SrMg5Y4 (P4/mmm), neutral Mg vacancy (site 2 of 3), 40-atom cell
functional: hybrid DFT (HSE06)
density of states within about 0.4 eV of the Fermi level: 0.817 states/eV per atom